Calculated properties

titanium niobium vanadium silicide Ti4NbVSi4 [No. 83] by mBEEF -> reflectance at 589 nm 50.92 %, refractive index at 589 nm 3.250, k at 589 nm 2.903, refractive index at 193 nm 2.102, k at 193 nm 2.354
Hf2CN [No. 25] by vdW-DF2 -> density of electronic states g(E) within roughly 0.4 eV on either side of the Fermi level 0.210 states/eV per atom
intermetallic Pt8Al(100) surface [No. 139], 12.4 Å film by DFT-r2SCAN -> density of electronic states g(E) within roughly 0.2 eV on either side of the Fermi level 1.043 states/eV per atom
eta-Ti4Cu2O, zirconium-for-titanium substitution (ZrTi) (6-fold site), 1 in 16 by DFT-PBEsol -> substitution energy 0.5 eV
intermetallic Zr6PdBi2 [No. 157], neutral zirconium vacancy (VZr) (14-fold site), 27-atom cell by BEEF-vdW -> density of electronic states g(E) within roughly 0.4 eV on either side of the Fermi level 0.920 states/eV per atom
intermetallic Pd8AgGa2(110) surface [No. 12], 11.4 Å film by DFT-r2SCAN -> specific surface energy 1.6 J/m2
palladium copper germanide Pd6Cu5Ge [No. 71] by DFT-PBEsol -> density of electronic states g(E) within roughly 0.4 eV on either side of the Fermi level 0.292 states/eV per atom
Y4S3O4 [Amm2], neutral Y vacancy (site 1 of 3), 33-atom cell by DD-r2SCANH (remark: doubtful: the moment doesn't fit the electron count, so bands are partly filled on this k-mesh) -> theoretical largest gap near E_F 1.693 eV, theoretical highest occupied to lowest unoccupied eigenvalue gap 0.000 eV, total magnetic moment per cell 2.25 μ_B, largest on-site spin moment 0.586 μ_B
cesium lithium tin chloride CsLiSnCl6 [No. 149], (11-20) face, 6.5 Å film by DFT-HSE06 -> EA 3.8 eV
magnesium cadmium selenide MgCd2Se3 [No. 164], (10-10) face, 10.3 Å film by DFT (LDA) (remark: doubtful: it includes the strain energy of another functional's geometry) -> specific surface energy 0.8 J/m2
intermetallic Ta8Au [No. 12] by DFT-HSE06 -> theoretical E_g 0.0 eV
CsAgCl2 [P4/nmm], (100) surface, 9.9 Å film by DFT-HSE06 -> theoretical minimum vertical band gap 4.129 eV